With r2SCAN+rVV10, we obtain for HfBr$_{4}$ on am-HfO$_{2}$ with a surface OH concentration of 6.7×10¹⁴ cm⁻² (undissociated, 0.84 molecules/nm²) (remark: not checked against measurements; one small patch, and a learned potential made the glass) an adsorption energy (negative if bound) of -2.87 eV.

Calculations on NH2 adsorbed on Si(100)-(2×1), with one NH2 and one H on each dimer, and every NH2 on the same side of the row (undissociated, 0.85 molecules/nm²) with ωB97M-V//r2SCAN+rVV10 (remark: not checked against measurements; at best metastable, as a reacted form is lower in r2SCAN+rVV10; a bond of the surface opens) yield an adsorption energy (negative if bound) of -1.84 eV.

Calculations on SnBr$_{4}$ on the (101) face of low-cristobalite SiO$_{2}$ bearing 4.9 single silanol groups per nm² (undissociated, 0.61 molecules/nm²) with RPBE-D3//r2SCAN+rVV10 (remark: the same calculation in r2SCAN+rVV10 missed its lab check) yield an adsorption energy (negative if bound) of -0.42 eV.

With ωB97M-V//r2SCAN+rVV10, we obtain for NO adsorbed on amorphous Al2O3 with 7.2 F per nm² (coverage 0.90 per nm², intact) (remark: not checked against measurements; one small patch, and a learned potential made the glass; the surface is metastable, as it has a lower form) an adsorption energy (negative if bound) of -0.48 eV.

With optB88-vdW//rev-vdW-DF2, we obtain for adsorbed BH$_{3}$ on Mo(111) (remark: the same calculation in rev-vdW-DF2 missed its lab check) an adsorption energy (negative if bound) of -2.64 eV.

Calculations on SiH3N(CH3)2 adsorbed on Si-terminated CoSi2(111) precovered with 3.6 N(CH3)2 per nm² (1.12 nm² cell) with optB88-vdW//rev-vdW-DF2 (remark: the same calculation in rev-vdW-DF2 missed its lab check on clean surfaces) yield an adsorption energy (negative if bound) of -0.59 eV.

Calculations on HNEtMe adsorbed on hydroxylated monoclinic ZrO2(-111), with 4.5 bridging OH per nm² (coverage 0.75 per nm², intact) with r2SCAN+rVV10 (remark: not checked against measurements) yield an adsorption energy (negative if bound) of -1.36 eV.

With RPBE//rev-vdW-DF2, we obtain for N$_{2}$H$_{4}$ adsorbed on NH-precovered Ru(0001) with 5.9 NH per nm² (cell cross-section 1.02 nm^2) (remark: the same calculation in rev-vdW-DF2 missed its lab check on clean surfaces) an adsorption energy (negative if bound) of -0.30 eV and a change in adsorption energy from the clean surface (positive if weaker) of 0.48 eV.

With rev-vdW-DF2//r2SCAN+rVV10, we obtain for AlMe3 adsorbed on bare tetragonal SrTiO3(001), SrO-ended (undissociated, 0.83 molecules/nm²) (remark: not checked against measurements; the real surface's reconstruction is left out; counts from the monomer, though the vapour can be largely dimers) an adsorption energy (negative if bound) of -2.81 eV.

Calculations on trisilylamine adsorbed on bare TiN(111), ending in Ti (coverage 1.08 per nm², intact) with r2SCAN+rVV10 (remark: this method missed its lab check; may include a change of the slab's magnetic state; the slab's magnetism is unchecked; the slab's magnetism is probably much exaggerated; at best metastable, as a reacted form is lower in r2SCAN+rVV10) yield an adsorption energy (negative if bound) of -6.75 eV.

Calculations on adsorbed CH$_{2}$CHCCH on the Si-terminated (011) facet of IrSi (axes chosen so that b < a < c) with r2SCAN+rVV10//rev-vdW-DF2 (remark: the same calculation in rev-vdW-DF2 missed its lab check) yield an adsorption energy (negative if bound) of -3.23 eV and a formation energy (against CH4(g) and H2(g)) of 4.40 eV.

Calculations on H$_{2}$ on Rh(111) at an initial Cp coverage of 2.5 nm⁻² (cell cross-section 1.57 nm^2) with r2SCAN+rVV10//rev-vdW-DF2 (remark: the same calculation in rev-vdW-DF2 missed its lab check on clean surfaces; an adsorbed state may be short-lived; the slab's lower magnetic state isn't used) yield an adsorption energy (negative if bound) of -0.41 eV.

With r2SCAN+rVV10//rev-vdW-DF2, we obtain for Ir(acac)3 adsorbed on Al/Ir-terminated IrAl(110) (acac: acetylacetonate) (remark: the same calculation in rev-vdW-DF2 missed its lab check) an adsorption energy (negative if bound) of -1.56 eV and a formation energy (against Ir(s), CH4(g), H2O(g) and H2(g)) of 17.76 eV.

Calculations on SiHCl3 adsorbed on Si-terminated C54-TiSi2(111) with r2SCAN+rVV10//rev-vdW-DF2 (remark: the same calculation in rev-vdW-DF2 missed its lab check; an adsorbed state has a lower form, perhaps behind a barrier; a pose with a barely broken bond is lower; some starts fell apart, so it may be short-lived) yield an adsorption energy (negative if bound) of -0.38 eV and a formation energy (against HCl(g), SiH4(g) and H2(g)) of -2.91 eV.

With ωB97M-V//r2SCAN+rVV10, we obtain for InMe3 adsorbed on bare wurtzite ZnO(10-10) (coverage 0.75 per nm², intact) (remark: not checked against measurements; partly dissociated, with a bond stretched by over 18%; at best metastable, as a reacted form is lower in r2SCAN+rVV10) an adsorption energy (negative if bound) of -1.85 eV.

With r2SCAN+rVV10, we obtain for MoF$_{6}$/monolayer MoS$_{2}$, freestanding (undissociated, 0.72 molecules/nm²) (remark: not checked against measurements; the gap nearly closes, so it's sensitive to the cell and method) an adsorption energy (negative if bound) of -0.32 eV.

With rev-vdW-DF2, we obtain for O$_{2}$ adsorbed on the Hf/N termination of HfN(100) (remark: this method missed its lab check; the program warned about an electronic state) an adsorption energy (negative if bound) of -4.17 eV and a formation energy (against H2O(g) and H2(g)) of 0.68 eV.

Calculations on imidazole adsorbed on β-Si3N4(0001) with 6.0 NH2 and 6.0 NH per nm² (undissociated, 0.67 molecules/nm²) with r2SCAN+rVV10 (remark: not checked against measurements) yield an adsorption energy (negative if bound) of -0.59 eV.

Calculations on WOF$_{4}$ adsorbed on the Si-terminated (112) surface of tetragonal WSi$_{2}$ with r2SCAN+rVV10//rev-vdW-DF2 (remark: the same calculation in rev-vdW-DF2 missed its lab check) yield an adsorption energy (negative if bound) of -0.63 eV and a formation energy (against W(s), HF(g), H2O(g) and H2(g)) of -2.71 eV.

With rev-vdW-DF2, we obtain for MoOI adspecies on the Si termination of Mo$_{3}$Si(110) (remark: this method missed its lab check) an adsorption energy (negative if bound) of -5.53 eV and a formation energy (against Mo(s), HI(g), H2O(g) and H2(g)) of -2.10 eV.

With rev-vdW-DF2, we obtain for HI on MnP-type RhSi(011), Si-terminated, in the b < a < c axis setting (remark: this method missed its lab check; some starts fell apart, so it may be short-lived) an adsorption energy (negative if bound) of -0.47 eV.

Calculations on SiF4 adsorbed on bare Cu2O(111) (coverage 0.81 per nm², intact) with HSE06-D3//r2SCAN+rVV10 (remark: not checked against measurements; distant slab atoms move, so it may depend on the cell's size; the surface is metastable, as it has a lower form) yield an adsorption energy (negative if bound) of -1.08 eV.

With RPBE//rev-vdW-DF2, we obtain for CH$_{3}$CCC(CH$_{3}$)O adsorbed on CsCl-type RuSi(110) with Ru/Si termination (remark: the same calculation in rev-vdW-DF2 missed its lab check) an adsorption energy (negative if bound) of -1.10 eV and a formation energy (against CH4(g), H2O(g) and H2(g)) of 6.78 eV.

With rev-vdW-DF2, we obtain for AlH$_{2}$(N(CH$_{3}$)$_{2}$) on the Al/Ni-terminated NiAl(110) surface (remark: this method missed its lab check) an adsorption energy (negative if bound) of -2.39 eV and a formation energy (against Al(s), CH4(g), NH3(g) and H2(g)) of -0.02 eV.

Calculations on Ni(CO)4 adsorbed on Si-terminated NiSi2(111) with rev-vdW-DF2 (remark: this method missed its lab check) yield an adsorption energy (negative if bound) of -0.37 eV and a formation energy (against Ni(s), CH4(g), H2O(g) and H2(g)) of 7.79 eV.

With rev-vdW-DF2, we obtain for SiMe3(NEt2) adsorbed on bare β-Mo2N(001) (undissociated, 0.69 molecules/nm²) (remark: the same calculation in r2SCAN+rVV10 missed its lab check; the surface is metastable, as it has a lower form) an adsorption energy (negative if bound) of -1.11 eV.

Calculations on SiH2(NEt2)2 adsorbed on bare anatase TiO2(101) (undissociated, 0.52 molecules/nm²) with r2SCAN+rVV10 (remark: not checked against measurements; partly dissociated, with a bond stretched by over 18%; at best metastable, as a reacted form is lower in r2SCAN+rVV10) yield an adsorption energy (negative if bound) of -1.33 eV.